Simulation summary

W₂Pt (I4/mcm, no. 140)
functional: WC
calculated electronic band gap: 0.00 eV

GaAl₃BAs₅ (R3m, no. 160)
functional: DD-r2SCANH+SOC
calculated electronic band gap: 0.88 eV

Ba2AuP (Fm-3m)
functional: M06-HF
calculated electronic band gap: 4.54 eV

orthorhombic Sb₂Se₃, uniaxially strained by +1% along [001]
functional: EV93
calculated electronic band gap: 1.20 eV
lab value: unstrained Sb2Se3 (orthorhombic, Pnma): band gap = 1.2 eV

Ga4NP2As (I-42m), +5.4% shear strain between [110] and [001]
functional: DD-r2SCANH
calculated electronic band gap: 1.40 eV

PtCl₃I (C2/m, no. 12), +1.2% equibiaxial strain in (001)
functional: HSE06+D3(BJ)
calculated electronic band gap: 1.21 eV

ordered In₀.₄Al₀.₆As (I4̄m2, no. 119), at 1 GPa
functional: HSE06
calculated electronic band gap: 1.77 eV

W₅MoN₆ (P6̄m2, no. 187)
functional: optB86b-vdW
calculated electronic band gap: 0.00 eV

MgTaRu₂ (Fm3̄m, no. 225)
functional: PBEsol
calculated electronic band gap: 0.00 eV

Hf₂TiSe₃Te₃ (P3m1, no. 156), +4.5% strain along [112̄0], no Poisson relaxation
functional: r2SCAN+D3(BJ)
calculated electronic band gap: 0.00 eV

Cs5RbAu4I2 (C2/m)
functional: DD-r2SCANH
calculated electronic band gap: 4.43 eV

TaNb2Au6Al3 (Cmmm)
functional: HSEsol
calculated electronic band gap: 0.00 eV